Calculated properties

unterminated a-Al2O3 slab, etch step CF3I(g) → CF3 (on 1 O) + I (on 1 Al), with the surface's O-Al and O-Al formed, and O-Al parted (CF3I breaking its C-I bond), lateral cell size: 1.11 nm²
functional: transition-state theory on r²SCAN+rVV10
remark: not checked against measurements; one patch of a glass that a learned potential made
log10 of the rate of crossing the barrier in s⁻¹ (from the gas at 1 Torr, per free site, 25 °C): -12.1
log10 of the rate of crossing the barrier in s⁻¹ (from the gas at 1 Torr, per free site, 250 °C): -6.3
log10 of the rate of crossing the barrier in s⁻¹ (from the gas at 1 Torr, per free site, 600 °C): -3.0
log10 of the rate constant of crossing the barrier in s⁻¹ (from the adsorbed state, 25 °C): -9.5
log10 of the rate constant of crossing the barrier in s⁻¹ (from the adsorbed state, 250 °C): -0.1
log10 of the rate constant of crossing the barrier in s⁻¹ (from the adsorbed state, 600 °C): 5.0